Calculated properties

ordered NaBr0.25Cl0.75 (space group No. 221) / PBE / average volume per atom: 24.1 Å3/atom
VCoCu (space group Imm2) / PBEsol / cell parameter a: 2.542 Å / lattice parameter b: 3.500 Å / c: 7.580 Å / ρ_calc: 8.539 g/cm^3 / average nearest-neighbour interatomic distance: 2.475 Å / shortest interatomic contact: 2.470 Å